gaseous 1,2,4-triazole, C atom (bonded to H and 2 N; C-N 1.32 to 1.36 Å), isolated molecule / PBEsol ΔSCF on r²SCAN+rVV10 geometries / C 1s ionization potential (IP, relative to vacuum, aligned to one experimental line) 292.16 eV / C 1s chemical shift referenced to the carbon atom bonded to 4 H in the free CH4 molecule 1.32 eV
Ru(0001)-p(2×2)-O (θ = 1/4, hcp sites), C atom (bonded to 3 H and Si; one of 2 alike) of intact adsorbed SiMe2(NMe2)2, surface concentration Γ = 0.99 nm⁻² / r²SCAN ΔSCF on r²SCAN+rVV10 geometries (remark: its lab check passed, but had no case like this; the hole is probably overscreened in this small cell; a charge-transfer final state, so the main line may lie higher) / carbon 1s electron binding energy below the Fermi level after calibration against a single experimental peak 284.97 eV
pristine Rh(111), C atom (bonded to O and 2 C, and to Rh of the surface; C-O 1.37 Å, C-C 1.47 to 1.52 Å, C-surface Rh 2.12 Å) of intact adsorbed hexafluoroacetylacetone (enol), surface concentration Γ = 1.01 nm⁻² / RPBE ΔSCF on r²SCAN+rVV10 geometries (remark: its lab check passed, but had no case like this) / carbon 1s electron binding energy below the Fermi level after calibration against a single experimental peak 285.36 eV
AlN(10-10) (clean surface), C atom (in C3H9Si; bonded to 3 H and Si, and to Al of the surface) of reacted SiMe4 (split into C3H9Si (on Al and N) and CH3 (on Al)), surface concentration Γ = 1.08 nm⁻² / r²SCAN ΔSCF on r²SCAN+rVV10 geometries (remark: its lab check passed, but had no case like this; other products may be lower) / C 1s core ionization energy (relative to the vacuum level of the surface with no adsorbate, calibrated using one experimental peak) 289.83 eV
(101) face of alpha-cristobalite SiO2 carrying 4.9 hydroxyls per square nanometre as single silanols, C atom (in C3H10N, which has no bond to the surface; bonded to 3 H and N) of reacted HNEtMe (turned into C3H10N (with H from the slab, with no bond to the surface)), surface concentration Γ = 0.61 nm⁻² / PBEsol ΔSCF on r²SCAN+rVV10 geometries (remark: its lab check passed, but had no case like this; other products may be lower) / C 1s core ionization energy (relative to the vacuum level of the surface with no adsorbate, calibrated using one experimental peak) 292.38 eV
hydroxylated (-111) face of monoclinic-phase HfO2 bearing 2.3 terminal and 2.3 bridging OH groups per square nanometer, C atom (in C6H16HfN2; bonded to 3 H and C; C-C 1.52 Å) of the adsorbed product of the step O-H* + O-Hf(NEtMe)3* → (O)2Hf(NEtMe)2* + HNEtMe (earlier: Hf(NEtMe)4 binds at O-H and loses NEtMe as HNEtMe), surface concentration Γ = 0.76 nm⁻² / PBEsol ΔSCF on r²SCAN+rVV10 geometries (remark: its lab check passed, but had no case like this; the product may have lower forms) / C 1s core ionization energy (relative to the vacuum level of the surface with no adsorbate, calibrated using one experimental peak) 289.92 eV
bare cubic TaN(100), distorted, C atom (in C3H9Si; bonded to 3 H and Si; C-Si 1.92 Å) of reacted SiMe3(NHSiMe3) (split into C3H10NSi (on Ta) and C3H9Si (on Ta)), coverage 0.65 per nm² / PBEsol ΔSCF on r²SCAN+rVV10 geometries (remark: its lab check passed, but had no case like this; the thin slab distorts; the surface is metastable, as it has a lower form; the slab is probably too thin, so it may be 0.4 eV off; other products may be lower) / carbon 1s electron binding energy below the Fermi level after calibration against a single experimental peak 284.41 eV
gaseous triisopropoxoaluminium (Al(OiPr)3), C atom (bonded to H, O and 2 C; one of 3 alike), free molecule / HSE06 ΔSCF on r²SCAN+rVV10 geometries (remark: its lab check passed, but lacked some of these elements) / C 1s ionization potential (IP, relative to vacuum, aligned to one experimental line) 291.98 eV / C 1s chemical shift referenced to the carbon atom bonded to 4 H in the free CH4 molecule 1.14 eV
(110) surface of molybdenum with a 2×1 superstructure of oxygen in threefold hollows at half-monolayer coverage, C atom (bonded to 3 H and C; 2.9 Å above the adsorbate-free surface's top heavy atom) of intact adsorbed AlEt3, surface concentration Γ = 0.89 nm⁻² / r²SCAN ΔSCF on r²SCAN+rVV10 geometries (remark: its lab check passed, but had no case like this; at best metastable, as a reacted form is lower) / carbon 1s electron binding energy below the Fermi level after calibration against a single experimental peak 284.22 eV
NiAl(110) (clean surface), C atom (bonded to 3 H and Al) of intact adsorbed AlMeCl2, surface concentration Γ = 1.08 nm⁻² / PBEsol ΔSCF on r²SCAN+rVV10 geometries (remark: its lab check passed, but had no case like this) / carbon 1s electron binding energy below the Fermi level after calibration against a single experimental peak 283.19 eV
gaseous tetrakis(tert-butoxo)tin (Sn(OtBu)4), C atom (bonded to 3 H and C; one of 12 alike), free molecule / RPBE ΔSCF on r²SCAN+rVV10 geometries / C 1s ionization potential (IP, relative to vacuum, aligned to one experimental line) 290.02 eV / C 1s chemical shift referenced to the carbon atom bonded to 4 H in the free CH4 molecule -0.82 eV
amorphous Al2O3 with 7.2 OH groups/nm², C atom (in C3H9Si; bonded to 3 H and Si; one of 3 alike) of the adsorbed product of the step O-H* + SiMe3(NMe2) → O-SiMe3* + HNMe2, surface concentration Γ = 0.90 nm⁻² / PBEsol ΔSCF on r²SCAN+rVV10 geometries (remark: its lab check passed, but had no case like this; one small patch, and a learned potential made the glass; the surface is metastable, as it has a lower form; the product may have lower forms) / C 1s core ionization energy (relative to the vacuum level of the surface with no adsorbate, calibrated using one experimental peak) 288.64 eV
gaseous (benzene)(1,3-cyclohexadiene)ruthenium (Ru(C6H6)(chd)), C atom (bonded to H, 2 C and Ru; C-C 1.43 to 1.52 Å, C-Ru 2.16 Å; one of 2 alike), free molecule / r²SCAN ΔSCF on r²SCAN+rVV10 geometries (remark: its lab check passed, but lacked some of these elements) / C 1s ionization potential (IP, relative to vacuum, aligned to one experimental line) 289.13 eV / C 1s chemical shift referenced to the carbon atom bonded to 4 H in the free CH4 molecule -1.71 eV / initial-state component of the C 1s binding energy shift with respect to C coordinated by 4 H atoms in gaseous CH4 0.24 eV / final-state term of ΔBE(C 1s) vs. gas-phase CH4 (reference C bonded to 4 H) -1.95 eV
Ir(111), with a quarter layer of O in fcc hollows (2×2), C atom (bonded to 3 C and Ru; one of 2 alike) of intact adsorbed Ru(EtCp)2, coverage 0.98 per nm² / RPBE ΔSCF on r²SCAN+rVV10 geometries (remark: its lab check passed, but had no case like this; partly dissociated, with a bond stretched by over 18%; the hole is probably overscreened in this small cell) / carbon 1s electron binding energy below the Fermi level after calibration against a single experimental peak 285.02 eV
gaseous aniline, C atom (bonded to H and 2 C; C-C 1.39 Å; the higher in binding energy of 2 such; one of 2 alike), free molecule / RPBE ΔSCF on r²SCAN+rVV10 geometries / C 1s ionization potential (IP, relative to vacuum, aligned to one experimental line) 289.96 eV / C 1s chemical shift referenced to the carbon atom bonded to 4 H in the free CH4 molecule -0.88 eV
bare amorphous InGaZnO4, C atom (bonded to H, O and 2 C) of intact adsorbed AlMe2(OiPr), coverage 0.86 per nm² / HSE06 ΔSCF on r²SCAN+rVV10 geometries (remark: its lab check passed, but had no case like this; one small patch, and a learned potential made the glass) / C 1s core ionization energy (relative to the vacuum level of the surface with no adsorbate, calibrated using one experimental peak) 292.12 eV
gaseous 1,3-cyclohexadiene (chd), C atom (bonded to 2 H and 2 C; one of 2 alike), free molecule / r²SCAN ΔSCF on r²SCAN+rVV10 geometries / C 1s ionization potential (IP, relative to vacuum, aligned to one experimental line) 290.69 eV / C 1s chemical shift referenced to the carbon atom bonded to 4 H in the free CH4 molecule -0.15 eV / initial-state component of the C 1s binding energy shift with respect to C coordinated by 4 H atoms in gaseous CH4 0.66 eV / final-state term of ΔBE(C 1s) vs. gas-phase CH4 (reference C bonded to 4 H) -0.81 eV
RuAl(110) (clean surface), C atom (in C10H9Co2O4; bonded to O and Co, and to 2 Ru and Al of the surface) of reacted dicobalt hexacarbonyl tert-butylacetylene (split into C10H9Co2O4 (on Al and Ru), 2 × CO (on Ru) and H (on Ru)), surface concentration Γ = 1.00 nm⁻² / r²SCAN ΔSCF on r²SCAN+rVV10 geometries (remark: its lab check passed, but had no case like this; other products may be lower) / carbon 1s electron binding energy below the Fermi level after calibration against a single experimental peak 285.39 eV
Ge(100)-p(2×2) (clean, buckled dimers), C atom (in C9H24HfN3; bonded to 3 H and C; C-C 1.51 Å; one of 2 alike) of the adsorbed product of the step Hf(NEtMe)4 → Hf(NEtMe)3* + NEtMe*, surface concentration Γ = 0.78 nm⁻² / PBEsol ΔSCF on r²SCAN+rVV10 geometries (remark: its lab check passed, but had no case like this; the product may have lower forms) / C 1s core ionization energy (relative to the vacuum level of the surface with no adsorbate, calibrated using one experimental peak) 289.47 eV
TiN(100) (clean surface), C atom (bonded to H and 2 C; one of 3 alike) of intact adsorbed benzaldehyde, surface concentration Γ = 0.86 nm⁻² / r²SCAN ΔSCF on r²SCAN+rVV10 geometries (remark: its lab check passed, but had no case like this) / carbon 1s electron binding energy below the Fermi level after calibration against a single experimental peak 284.72 eV
H/Si(100)-(2×1) (1 ML, one H per dimer atom), C atom (in C5H13AlO; bonded to H, O and 2 C) of reacted AlMe2(OiPr) (inserted into a surface Si-Si bond), surface concentration Γ = 0.85 nm⁻² / r²SCAN ΔSCF on r²SCAN+rVV10 geometries (remark: its lab check passed, but had no case like this; other products may be lower; less sure, as electrons probably drifted into a level that the hole pulls down) / C 1s core ionization energy (relative to the vacuum level of the surface with no adsorbate, calibrated using one experimental peak) 291.82 eV
bare NiSi(010), in the setting Pnma, whose b is the shortest axis, C atom (bonded to 2 H, C and Al; one of 2 alike) of intact adsorbed AlEt3, coverage 0.89 per nm² / PBEsol ΔSCF on r²SCAN+rVV10 geometries (remark: its lab check passed, but had no case like this; the thin slab distorts; the surface is metastable, as it has a lower form; at best metastable, as a reacted form is lower) / carbon 1s electron binding energy below the Fermi level after calibration against a single experimental peak 283.18 eV
gaseous N,N'-dimethylacetamidine (HMe-amd), C atom (bonded to 3 H and N; the higher in binding energy of 2 such), free molecule / HSE06 ΔSCF on r²SCAN+rVV10 geometries / C 1s ionization potential (IP, relative to vacuum, aligned to one experimental line) 291.44 eV / C 1s chemical shift referenced to the carbon atom bonded to 4 H in the free CH4 molecule 0.60 eV
gaseous N,N'-dimethyl-2,4-pentanediimine (enamine) (Hnacnac), C atom (bonded to 3 H and N; C-N 1.45 Å), free molecule / r²SCAN ΔSCF on r²SCAN+rVV10 geometries / C 1s ionization potential (IP, relative to vacuum, aligned to one experimental line) 290.64 eV / C 1s chemical shift referenced to the carbon atom bonded to 4 H in the free CH4 molecule -0.20 eV / initial-state component of the C 1s binding energy shift with respect to C coordinated by 4 H atoms in gaseous CH4 0.66 eV / final-state term of ΔBE(C 1s) vs. gas-phase CH4 (reference C bonded to 4 H) -0.86 eV
pristine Co(0001), C atom (in C6H18N3Si; bonded to 3 H and N; one of 6 alike) of reacted SiH(NMe2)3 (split into C6H18N3Si (on Co) and H (on Co)), surface concentration Γ = 1.19 nm⁻² / RPBE ΔSCF on r²SCAN+rVV10 geometries (remark: its lab check passed, but had no case like this; other products may be lower; the hole is probably overscreened in this small cell; a charge-transfer final state, so the main line may lie higher) / carbon 1s electron binding energy below the Fermi level after calibration against a single experimental peak 286.26 eV
pristine W(110), C atom (bonded to H, N and C) of intact adsorbed pyridine, surface concentration Γ = 0.88 nm⁻² / RPBE ΔSCF on r²SCAN+rVV10 geometries (remark: its lab check passed, but had no case like this) / carbon 1s electron binding energy below the Fermi level after calibration against a single experimental peak 285.15 eV
gaseous 2-butyne, C atom (bonded to 3 H and C; one of 2 alike), free molecule / RPBE ΔSCF on r²SCAN+rVV10 geometries / C 1s ionization potential (IP, relative to vacuum, aligned to one experimental line) 291.34 eV / C 1s chemical shift referenced to the carbon atom bonded to 4 H in the free CH4 molecule 0.50 eV
CoSi2(111) (bare, Si-Co-Si termination), C atom (in C5MoO5; bonded to O and Mo; one of 5 alike) of reacted Mo(CO)6 (split into C5MoO5 (on Co and Si) and CO (on Co)), surface concentration Γ = 0.91 nm⁻² / PBEsol ΔSCF on r²SCAN+rVV10 geometries (remark: its lab check passed, but had no case like this; other products may be lower) / carbon 1s electron binding energy below the Fermi level after calibration against a single experimental peak 286.09 eV
gaseous (tert-butylimido)tris(ethylmethylamido)tantalum (Ta(NtBu)(NEtMe)3), C atom (bonded to 3 H and C; C-C 1.52 Å; one of 3 alike), free molecule / r²SCAN ΔSCF on r²SCAN+rVV10 geometries (remark: its lab check passed, but lacked some of these elements) / C 1s ionization potential (IP, relative to vacuum, aligned to one experimental line) 290.07 eV / C 1s chemical shift referenced to the carbon atom bonded to 4 H in the free CH4 molecule -0.78 eV / initial-state component of the C 1s binding energy shift with respect to C coordinated by 4 H atoms in gaseous CH4 0.14 eV / final-state term of ΔBE(C 1s) vs. gas-phase CH4 (reference C bonded to 4 H) -0.92 eV
(0001)-oriented 4H-SiC with a single OH attached to every outermost silicon atom, C atom (in C5H9N2, which has no bond to the surface; bonded to H and 2 N) of reacted 1,3-dimethylimidazol-2-ylidene (turned into C5H9N2 (with H from the slab, with no bond to the surface)), surface concentration Γ = 1.02 nm⁻² / r²SCAN ΔSCF on r²SCAN+rVV10 geometries (remark: an idealized termination; other products may be lower) / C 1s core ionization energy (relative to the vacuum level of the surface with no adsorbate, calibrated using one experimental peak) 292.57 eV / EB(C 1s) − EB(substrate C 1s) 4.92 eV / C 1s XPS shift due to initial-state effects, measured from the substrate's own peak 3.63 eV / final-state contribution to the C 1s core-level shift relative to the substrate peak 1.29 eV
hydroxylated (-111) surface of monoclinic ZrO2 with 4.5 bridging OH groups per nm², C atom (in C3H5O2; bonded to 2 H and 2 C) of reacted EtCOOH (split into C3H5O2 (on Zr) and H (on O)), surface concentration Γ = 0.75 nm⁻² / PBEsol ΔSCF on r²SCAN+rVV10 geometries (remark: its lab check passed, but had no case like this; other products may be lower) / C 1s core ionization energy (relative to the vacuum level of the surface with no adsorbate, calibrated using one experimental peak) 289.87 eV
hydroxylated anatase TiO2(001) at a terminal OH coverage of 4.7 nm⁻², C atom (bonded to 3 H and C) of intact adsorbed EtSH, surface concentration Γ = 0.78 nm⁻² / r²SCAN ΔSCF on r²SCAN+rVV10 geometries (remark: its lab check passed, but had no case like this; the real surface's full reconstruction is left out) / C 1s core ionization energy (relative to the vacuum level of the surface with no adsorbate, calibrated using one experimental peak) 290.34 eV